formula, case, method, remark, ⁷¹Ga quadrupolar coupling constant C_Q [MHz]
amorphous InGaZnO4 of low density (5.24 g/cm³), "Ga atom (bonded to 4 O at 1.83 to 1.86 Å), defect-free, quenched sample 8", r2SCAN with semicore states, such values missed their lab check; a learned potential made the glass, -13.5